Calculated properties

MACE-MPA-0 (machine-learned potential) gives BaAu2HfSe3S in P1 (remark: doubtful: it relaxed to a cell whose proportions differ from the given one's by over 8%) a bulk modulus of 21 GPa.

SevenNet-0 (machine-learned potential) gives BaBi2O6 in P-31m a bulk modulus of 57 GPa.

MACE-MPA-0 (machine-learned potential) predicts that AlTiSiN in P6_3mc (remark: doubtful: it relaxed to a cell whose proportions differ from the given one's by over 8%) has a bulk modulus of 153 GPa.

PBEsol predicts that Sc3As2 in R-3m has a bulk modulus of 66 GPa.

vdW-DF2 predicts that Mg3PI3 in Pm has a bulk modulus of 20 GPa.

PBEsol predicts that LiLa2RuO6 in C2/m (remark: not the ground state) has a bulk modulus of 116 GPa.

SevenNet-0 (machine-learned potential) predicts that LiRuF6 in P312 has a bulk modulus of 24 GPa.

PET-OMAD-S (machine-learned potential) predicts that Mg2CuGaTe4 in I-42m has a bulk modulus of 43 GPa.

PBEsol predicts that Mg2GaSi in Amm2 has a bulk modulus of 60 GPa.

LDA predicts that ZrMoSe4 in P-6m2 has a bulk modulus of 48 GPa.

PBEsol predicts that Sc3Ir2Cu in P4/mmm has a bulk modulus of 144 GPa.

PET-OMat-S (machine-learned potential) gives IrPtCu2 in P4mm a bulk modulus of 202 GPa.

PBEsol predicts that CaCu2P in I-4m2 has a bulk modulus of 84 GPa.

HSE06 predicts that LaYGaSi in Amm2 has a bulk modulus of 70 GPa.

PBEsol predicts that NaAlSnTe2Se2 in C2 has a bulk modulus of 17 GPa.

r²SCAN predicts that Ge3HfO8 in C2/m has a bulk modulus of 244 GPa.

EAM (force field) predicts that TaPtCu in P-6m2 has a bulk modulus of 158 GPa.

PET-OMAD-S (machine-learned potential) predicts that ordered TaW0.5Mo0.5 in P4/mmm has a bulk modulus of 224 GPa.

SevenNet-0+D3(BJ) (machine-learned potential) gives Sr6SnGeNF in F-43m a bulk modulus of 33 GPa.

PBEsol+U gives silver zinc phosphate (AgZnPO4) in I-4 a bulk modulus of 81 GPa.

AM05 gives Cu2ZnBr4 in P-42m a bulk modulus of 25 GPa.

HISS predicts that W2Rh in Fd-3m has a bulk modulus of 273 GPa.

PBEsol predicts that Mg2RuZn in Imm2 has a bulk modulus of 87 GPa.

MACE-MPA-0 (machine-learned potential) gives MnNi5 in Cmmm a bulk modulus of 184 GPa.

PET-OMat-S (machine-learned potential) gives NiRhAl2 in Fm-3m a bulk modulus of 171 GPa.

PBEsol+U predicts that LiAg3TiSe2S2 in Cmm2 has a bulk modulus of 34 GPa.

PBEsol predicts that W2IrPt in P4/mmm has a bulk modulus of 347 GPa.

SevenNet-l3i5 (machine-learned potential) predicts that NaTl2TaO4 in Cm has a bulk modulus of 26 GPa.

PBEsol predicts that Cs2Au2Zn2Te3Se in Cm has a bulk modulus of 19 GPa.

PBEsol predicts that CaNiC2 in Amm2 has a bulk modulus of 122 GPa.

PET-OMat-S (machine-learned potential) gives ZrTiSi in P-62m a bulk modulus of 128 GPa.

PBEsol predicts that V2Cu5Pd in C222 (remark: not the ground state) has a bulk modulus of 172 GPa.